According to DFT (r2SCAN), PbGe$_{2}$Te$_{3}$ (space group Cm, no. 8) (-2% (001) biaxial strain) has a lowest zone-centre optic mode frequency (negative when imaginary) of 42.06 cm-1.
According to HISS, ScNi$_{2}$In (space group Immm, no. 71) has a calculated E$_{g}$ of 0.00 eV.
At the HSE06+D3(BJ) level, HfTiTe$_{4}$ (space group P2/m, no. 10) shows a calculated E$_{g}$ of 0.00 eV.
At the DFT (PBEsol) level, SrMgZn$_{2}$Ge$_{2}$ (space group P$\bar{3}$m1, no. 164) (-2.4% biaxial (0001) strain at constant perpendicular cell length) shows a lowest zone-centre optic mode frequency (negative when imaginary) of 46.39 cm-1.